Simulation summary

tetragonal Cs2SnTe5 (#140) was studied in r2SCAN meta-GGA, where its lowest energy change on exchanging the positions of two dissimilar atoms equals 1.31 eV.